Simulation summary

Nb₂Ta₂CN₃ in #187, +1.6% biaxial strain in the (0001) plane, other dimensions held by DFT (PBE) (remark: doubtful) -> density of electronic states g(E) within roughly 0.2 eV on either side of the Fermi level 0.403 states/eV per atom, elastic strain energy 10.78 meV atom⁻¹
Zn₃SSeTe in #156 by PW91 (remark: doubtful: it includes the strain energy of another functional's geometry) -> E_f -0.62 eV/atom
Sn₂LaRbS₆ in #123 by DFT (PBEsol) -> unit-cell parameter a 4.910 Å, lattice parameter c 10.20 Å, crystal density 4.418 g/cc, mean distance to the closest neighbouring atom 2.687 Å
VWN2 in P-6m2 by PET-OMat-S (machine-learned potential) -> cell volume per atom 9.6 Å3/atom
KNaNiF4 in Fmm2, -0.5% biaxial strain in the (001) plane by DFT (r2SCAN) -> highest spin magnetic moment among all atomic sites 1.700 μB, elastic strain energy 0.454 meV atom⁻¹, ⟨σ_∥⟩ (tension positive) -0.690 GPa
InP, -1% uniaxial strain along [110] by DFT (PBE) -> elastic strain energy 0.712 meV atom⁻¹, uniaxial tensile stress (negative in compression) -0.856 GPa
InCoNb₂S₂ in #6 by DFT (PBEsol) -> cell volume per atom 15.9 Å3/atom
theta-Al2O3 in C2/m, +1.6% uniaxial strain along [010] by DFT (LDA) -> conduction-band effective mass 0.39 m_e
NbZrHfSe₆, freestanding sheet, -0.75% biaxial strain in its plane by WC -> E_vac − E_F 5.21 eV
PbZrSr₂O₆ in #38 by DFT (PBE) -> cell volume per atom 15.5 Å3/atom
Sr2SnFeO6 in Fm-3m by LAK -> cell volume per atom 12.6 Å3/atom
ordered Mg₀.₅Zn₀.₅O in #115 by DFT (LDA) (remark: doubtful; without LO-TO splitting) -> highest phonon wavenumber at q = 0 (without LO–TO splitting) 559 cm^-1
Ga2AlSb3 in P3m1 by r²SCAN+D3(BJ) -> E_f -0.22 eV/atom
Pb₂CoMnY₂ in #115 by MACE-MPA-0 (machine-learned potential) -> G_Hill 22.22 GPa, isotropic Young's modulus in the Voigt–Reuss–Hill (VRH) scheme 58.91 GPa, elastic stiffness constant C11 85.26 GPa, elastic stiffness constant C12 32.27 GPa, elastic stiffness constant C13 47.60 GPa, elastic stiffness constant C33 82.34 GPa
GeSc₂Se₂Te₂ in #166, at 1 GPa by PBE+D3(BJ) -> density of electronic states g(E) within roughly 0.2 eV on either side of the Fermi level 0.831 states/eV per atom
ordered In₀.₇₅Ga₀.₂₅Se in #65, +1.5% uniaxial strain along [001] by DFT (PBEsol) -> cell volume per atom 23.6 Å3/atom